Calculated properties

NbNi2Al (P4/mmm) (on the lattice of NbPd2Al) was studied in AM05, where its density of electronic states g(E) within roughly 0.2 eV on either side of the Fermi level equals 0.864 states/eV per atom and its Fermi-surface average of vF equals 3.689 10⁵ m/s.
Within PET-OMat-S (machine-learned potential), Zr6PdSe2 (P-62m) is found to have a second-order elastic constant C44 of 58.68 GPa, a Poisson's ratio (Hill) of 0.302, a polycrystalline longitudinal sound velocity of 4.934 km s⁻¹, a polycrystalline shear wave velocity of 2.627 km s⁻¹ and a Debye temperature from elastic constants of 320.5 K.
Within HSE06+D3(BJ), TaSn3SSe7 (P3m1) (under biaxial strain of +1% in the (0001) plane, other dimensions fixed) is found to have a density of electronic states g(E) within roughly 0.4 eV on either side of the Fermi level of 0.165 states/eV per atom, an E_strain of 2.396 meV atom⁻¹ and a ⟨σ∥⟩ (tension positive) of 1.613 GPa.
Within LDA, Zn2Sn2GeO8 (C2/m) (remark: doubtful: it includes the strain energy of another functional's geometry) is found to have a ΔHf of -1.80 eV/atom.
Within PBEsol, URhGa5 (P4/mmm) is found to have a ΔHf of -0.44 eV/atom.
Within BEEF-vdW, Sr2BaBN3 (P4/mmm) is found to have a calculated lowest direct band-gap energy E_dir of 0.297 eV.
α-WB (I41/amd) (+4.5% uniaxial strain along [100]) was studied in PBEsol, where its density of electronic states g(E) within roughly 0.2 eV on either side of the Fermi level equals 0.313 states/eV per atom, its E_strain equals 24.62 meV atom⁻¹ and its applied uniaxial stress (σ > 0 for tension) equals 16.56 GPa.
Zr2MoGe2 (P4/mbm) (under biaxial strain of +3% in the (100) plane, other dimensions fixed) was studied in r2SCAN, where its ⟨dNN⟩ equals 2.679 Å, its smallest first-neighbour distance of germanium equals 2.600 Å and its longest Ge bond length in the first coordination shell equals 2.920 Å.
Within r²SCAN+rVV10, Ru4Zn3Sn (I4/mmm) is found to have a volume of 14.0 Å³ per atom.
Within LDA, AuInGeSe2S2 (C2) (+1.6% strain along the [100] axis, no transverse cell relaxation) (remark: doubtful) is found to have a hole effective mass mh* harmonically averaged over directions of 1.263 m₀.
In4Pd6SnPb (C2/m) was studied in r2SCAN, where its a equals 14.00 Å, its unit cell dimension b equals 4.647 Å, its cell parameter along the c axis equals 8.176 Å, its volumetric mass density equals 10.85 g/cm^3, its ⟨dNN⟩ equals 2.793 Å and its cell angle beta (conventional cell) equals 125.0 deg.
Within LDA, Y3PSb2 (P-3m1) ((0001)-plane biaxial strain: -0.75%) is found to have a density of electronic states g(E) within roughly 0.2 eV on either side of the Fermi level of 0.182 states/eV per atom.
Experimentally, unstrained Sb2S3 (orthorhombic, Pnma) has a band gap of 1.72 eV (298 K, direct). Within PBEsol+D3(BJ), stibnite Sb2S3 (Pnma) (-1.5% biaxial strain in the (100) plane) is found to have a calculated energy band gap of 1.25 eV.
NpTe2 (P4/nmm) was studied in r²SCAN+SOC, where its magnetization M equals 1.28 μB/atom.
Within LDA, Pd2AgCu2In (P-6m2) (at 12 GPa) is found to have a density of electronic states g(E) within roughly 0.2 eV on either side of the Fermi level of 0.342 states/eV per atom.
Within PBEsol, BeNi2Si (P4/mmm) is found to have a density of electronic states g(E) within roughly 0.2 eV on either side of the Fermi level of 0.439 states/eV per atom, a Fermi-surface average of vF of 6.278 10⁵ m/s, a polycrystalline shear modulus in the Voigt-Reuss-Hill approximation of 65.55 GPa, a Young's modulus (Voigt–Reuss–Hill average) of 177.7 GPa, a second-order elastic constant C11 of 226.7 GPa and a second-order elastic constant C12 of 201.8 GPa.
Within PBEsol, Fe4CoSn2 (R-3m) (P = 3 GPa) is found to have a density of electronic states g(E) within roughly 0.2 eV on either side of the Fermi level of 0.653 states/eV per atom, a spin polarisation in the vicinity of the Fermi level of -9.29 % and a largest single-site spin moment (m_max) of 2.402 Bohr magnetons.
Within QSGW, HHgOF (Pmn2_1) is found to have a calculated energy band gap of 3.24 eV.
Within r2SCAN, K2TiBr4I2 (C2/m) (P = 1.5 GPa) (remark: doubtful) is found to have an electron effective mass of 1.67 m₀.
Within PBEsol, MnPb4 (Fmmm) ((001)-plane biaxial strain: +2%) (remark: not the ground state) is found to have a magnetization M of 0.00 μB/atom.
Within MS2, ZrIrSi (P-62m) (remark: doubtful: it includes the strain energy of another functional's geometry) is found to have a ΔHf of -1.03 eV/atom.
Within r2SCAN, Zr4GeCdC2 (P-6m2) is found to have a ΔHf of -0.80 eV/atom.
Within HSE06, Na2ScBiSe2S2 (P2/m) (under biaxial strain of +1.5% in the (001) plane, other dimensions fixed) is found to have an optical absorption threshold at 10 per micron of 3.219 eV, a reflectance at 589 nm of 23.02 %, an index of refraction n for 589 nm light of 2.844, an optical extinction coefficient at a wavelength of 589 nm of 0.000, an index of refraction n for 193 nm light of 1.418 and an optical extinction coefficient at a wavelength of 193 nm of 2.079.
Within GAM, SnGe4Se5 (C2/m) is found to have a ΔHf of -0.11 eV/atom.